{"compound": "4H-SiC", "system": "pair made of the C self-interstitial and an interstitial N atom, 4H polytype, charge 0, spin 1/2, about C1 symmetry, nucleus: C with 1 C at 1.43 Å and 3 Si at 1.85 to 1.90 Å, 1.43 Å from the atom with the most spin", "method": "r²SCAN on HSE06 geometries", "remark": "this charge is never the stable one", "atomic spin population (Voronoi partitioning) [electrons]": 0.059}